Computed values

HSE06 on r²SCAN geometries gives an O atom (bonded to 1 In and 2 Ga; 3.01 Å from the defect) at interstitial H (charge -1; as a hydroxyl; nearest metals Zn at 2.3 Å, Zn at 2.4 Å, In at 2.4 Å, Zn at 2.5 Å and Ga at 3.3 Å) in amorphous mixed oxide of indium, gallium and zinc in the atomic proportions 2:1:2 (remark: such values missed their lab check; a learned potential made the glass; it may ionize in a larger cell; metals trap two of the electrons, and in HSE06 such forms are almost never as stable as charge +1) a NQCC C_Q for ¹⁷O of 5.60 MHz.

HSE06 on r²SCAN geometries gives an O atom (bonded to 3 Zn; 3.49 Å from the defect) at interstitial H (charge -1; as a hydroxyl; nearest metals Zn at 2.3 Å, Zn at 2.5 Å, Zn at 2.5 Å, Zn at 2.6 Å and Ga at 2.9 Å) in amorphous mixed oxide of indium, gallium and zinc in the atomic proportions 1:1:4 (remark: such values missed their lab check; a learned potential made the glass; it may ionize in a larger cell; metals trap two of the electrons, and in HSE06 such forms are almost never as stable as charge +1; includes a lasting rearrangement of the glass) a NQCC C_Q for ¹⁷O of 5.24 MHz.

LAK on r²SCAN geometries gives an O atom (bonded to 3 In and 1 Zn; 2.94 Å from the defect) at an O vacancy (charge +2; the missing O was bonded to 3 In and 2 Zn; nearest metals In at 2.3 Å, Zn at 2.5 Å, In at 2.5 Å, Zn at 2.5 Å and In at 2.6 Å) in amorphous mixed oxide of indium, gallium and zinc in the atomic proportions 4:1:1 (remark: such values missed their lab check; a learned potential made the glass; includes a lasting rearrangement of the glass) a NQCC C_Q for ¹⁷O of -2.21 MHz.

HSE06 on r²SCAN geometries predicts that an O atom (bonded to 2 Ga and 1 Zn; 2.78 Å from the defect) at interstitial H (charge -1; as H on metal; nearest metals Ga at 1.6 Å, Zn at 2.1 Å, Zn at 2.8 Å, Ga at 2.9 Å and Zn at 3.5 Å) in gallium zinc oxide (amorphous, 2 Ga per 1 Zn) (remark: such values missed their lab check; a learned potential made the glass; usually not the lowest form at this charge; includes a lasting rearrangement of the glass) has a NQCC C_Q for ¹⁷O of 5.81 MHz.